Simulation summary

formula, space group, system, theory, remark, Seebeck coefficient at room temperature and a carrier concentration of 1e+18 cm⁻³ [μV/K], Seebeck coefficient at room temperature and a carrier concentration of 1e+19 cm⁻³ [μV/K], Seebeck coefficient at room temperature and a carrier concentration of 1e+20 cm⁻³ [μV/K], Seebeck coefficient at room temperature and a carrier concentration of 1e+21 cm⁻³ [μV/K]
In6MoO12, R-3, free holes, r2SCAN + spin-orbit coupling, "The holes are so heavy that they may hop rather than move in bands, which the calculation assumes", 760, 561, 363, 170